DFT results

At the r2SCAN level, the 197Au Mössbauer spectrum of Ag2AuAl (C2/m) shows a QS(Au) of -0.90 mm/s, an electric field gradient Vzz at Au of -8.46 ×10²¹ V/m² and an Au-site field-gradient asymmetry parameter of 0.06.

According to r2SCAN, 197Au Mössbauer spectroscopy of hexagonal YAuIn (P6_3/mmc, hexagonal) has a QS(Au) of -0.71 mm/s, an electric field gradient Vzz at Au of -6.72 ×10²¹ V/m² and an Au-site field-gradient asymmetry parameter of 0.00.

According to r2SCAN+rVV10, 193Ir Mössbauer spectroscopy of rhombohedral La8Ir3AuTe4 (R-3m, rhombohedral) has a QS(Ir) of -1.00 mm/s, an electric field gradient Vzz at Ir of -6.12 ×10²¹ V/m² and an Ir-site field-gradient asymmetry parameter of 0.58.

According to r2SCAN+rVV10, 197Au Mössbauer spectroscopy of monoclinic AuTe2F (Cm, monoclinic) has a QS(Au) of 3.33 mm/s, an electric field gradient Vzz at Au of 31.1 ×10²¹ V/m² and an Au-site field-gradient asymmetry parameter of 0.24.

At the r2SCAN level, 193Ir Mössbauer spectroscopy of hexagonal Ta7Ir6B8 (P6/m, hexagonal) shows a QS(Ir) of -0.97 mm/s, an electric field gradient Vzz at Ir of -5.86 ×10²¹ V/m² and an Ir-site field-gradient asymmetry parameter of 0.70.

According to r2SCAN, the 197Au Mössbauer spectrum of VPt6Au (P4/mmm) has a QS(Au) of 0.63 mm/s, an electric field gradient Vzz at Au of 5.90 ×10²¹ V/m² and an Au-site field-gradient asymmetry parameter of 0.00.

At the r2SCAN level, 193Ir Mössbauer spectroscopy of monoclinic Mg8Ir2In (C2/m, monoclinic) shows a QS(Ir) of -0.68 mm/s, an electric field gradient Vzz at Ir of -4.09 ×10²¹ V/m² and an Ir-site field-gradient asymmetry parameter of 0.72.

At the r2SCAN level, 197Au Mössbauer spectroscopy of tetragonal LaPd2Au4 (I4/mmm, tetragonal) shows a QS(Au) of 2.63 mm/s, an electric field gradient Vzz at Au of 21.8 ×10²¹ V/m² and an Au-site field-gradient asymmetry parameter of 0.94.

According to r2SCAN+rVV10, 193Ir Mössbauer spectroscopy of rhombohedral Ba2IrGa2 (R-3m, rhombohedral) has a QS(Ir) of 1.69 mm/s, an electric field gradient Vzz at Ir of 11.0 ×10²¹ V/m² and an Ir-site field-gradient asymmetry parameter of 0.00.

At the r2SCAN level, 197Au Mössbauer spectroscopy of orthorhombic Y6Ru5Au (Immm, orthorhombic) shows a QS(Au) of 0.63 mm/s, an electric field gradient Vzz at Au of 5.92 ×10²¹ V/m² and an Au-site field-gradient asymmetry parameter of 0.02.

According to r2SCAN, 193Ir Mössbauer spectroscopy of trigonal Zr3IrZn2 (P-3m1, trigonal) has a QS(Ir) of 0.45 mm/s, an electric field gradient Vzz at Ir of 2.95 ×10²¹ V/m² and an Ir-site field-gradient asymmetry parameter of 0.00.

According to r2SCAN, 193Ir Mössbauer spectroscopy of tetragonal Sr2IrAu3Ga4 (P-4m2, tetragonal) has a QS(Ir) of -0.67 mm/s, an electric field gradient Vzz at Ir of -4.36 ×10²¹ V/m² and an Ir-site field-gradient asymmetry parameter of 0.00.

At the r2SCAN level, the 193Ir Mössbauer spectrum of Mg2Ir (I4/mmm) shows a QS(Ir) of 1.28 mm/s, an electric field gradient Vzz at Ir of 8.30 ×10²¹ V/m² and an Ir-site field-gradient asymmetry parameter of 0.00.

According to r2SCAN, 197Au Mössbauer spectroscopy of orthorhombic EuAu (Pnma, orthorhombic) has a QS(Au) of 1.48 mm/s, an electric field gradient Vzz at Au of 12.8 ×10²¹ V/m² and an Au-site field-gradient asymmetry parameter of 0.74.

At the r2SCAN+rVV10 level, 197Au Mössbauer spectroscopy of monoclinic TlAuSnTe2 (P2/c, monoclinic) shows a QS(Au) of 3.56 mm/s, an electric field gradient Vzz at Au of 30.9 ×10²¹ V/m² and an Au-site field-gradient asymmetry parameter of 0.74.

At the r2SCAN level, 193Ir Mössbauer spectroscopy of orthorhombic NiIrSn2 (Pmma, orthorhombic) shows a QS(Ir) of -5.61 mm/s, an electric field gradient Vzz at Ir of -36.3 ×10²¹ V/m² and an Ir-site field-gradient asymmetry parameter of 0.10.